With r2SCAN+U, we obtain for Tl3UBr6 (P21/c) a magnetization of 0.093 T.
Calculations on Ni9SbAs2 (P4/mmm) with r²SCAN yield a magnetization of 0.27 T and a Fermi-level spin polarization of -25 %.
Calculations on TaFe4B2 (Cmmm) with r²SCAN yield a magnetization of 1.48 T and a Fermi-level spin polarization of 17 %.
With r2SCAN+U, we obtain for K3NpCl7 (Cm) a magnetization of 0.098 T.
With r²SCAN, we obtain for RhTiRuSe4 (Cm) a magnetization of 0.033 T and a Fermi-level spin polarization of 10 %.
Calculations on CuZn2Cl6 (C2/c) with r2SCAN+U+rVV10 yield a magnetization of 0.055 T.
With r2SCAN+rVV10, we obtain for NaAg2NpCl8 (P-1) a magnetization of 0.075 T and a Fermi-level spin polarization of 100 %.
With r²SCAN, we obtain for TaCo4Cu (F-43m) a magnetization of 0.90 T and a Fermi-level spin polarization of -59 %.
With r2SCAN+U+rVV10, we obtain for KAgCrBr6 (P312) a magnetization of 0.084 T and a Fermi-level spin polarization of 100 %.
With r2SCAN+rVV10, we obtain for C4H6Cl2N2OV (P-1) a magnetization of 0.058 T.
Calculations on Cs3VBr6 (R-3c) with r2SCAN+U+rVV10 yield a magnetization of 0.058 T.
Calculations on VRh2Pt8 (C2/m) with r²SCAN yield a magnetization of 0.10 T and a Fermi-level spin polarization of -13 %.
Calculations on Ag(BF4)2 (C2/m) with r2SCAN+rVV10 yield a magnetization of 0.095 T.
With r2SCAN+rVV10, we obtain for Y2ZnTe (Cmcm) a magnetization of 0.047 T and a Fermi-level spin polarization of 15 %.
With r2SCAN+U, we obtain for NaCeCu2Cl8 (P-1) a magnetization of 0.037 T.
With r²SCAN, we obtain for LaZnAsN (P6_3mc) a magnetization of 0.053 T and a Fermi-level spin polarization of -40 %.
Calculations on La8IrAg2 (C2/m) with r²SCAN yield a magnetization of 0.026 T and a Fermi-level spin polarization of -1 %.
With r²SCAN, we obtain for Fe6AlSn (P4/mmm) a magnetization of 1.71 T and a Fermi-level spin polarization of -33 %.
Calculations on CuC10O2N2H8S2 (P-1) with r2SCAN+rVV10 yield a magnetization of 0.044 T.
With r²SCAN, we obtain for EuCu3Se3 (R-3) a magnetization of 0.51 T and a Fermi-level spin polarization of 54 %.
With r2SCAN+rVV10, we obtain for Rb2U2NpS6 (C2/m) a magnetization of 0.31 T and a Fermi-level spin polarization of 100 %.
Calculations on Gd3RhAl3Ge2 (P-62m) with r²SCAN yield a magnetization of 1.40 T and a Fermi-level spin polarization of 18 %.
With r²SCAN, we obtain for MgMn6As4 (P-6m2) a magnetization of 0.032 T and a Fermi-level spin polarization of 2 %.
With r2SCAN+U, we obtain for Rb3Li2PuF9 (P-3m1) a magnetization of 0.19 T.